Task: estimate the r2SCAN+rVV10 result for the reaction N2H4 → NHNH2* + H* (dissociative adsorption) on bare Si(100), with buckled dimers (p(2×2)) (in-plane supercell area of 1.18 nm²).
Answer: length of the newly formed H–Si bond in the product 1.49 Å and length of the newly formed N–Si bond in the product 1.73 Å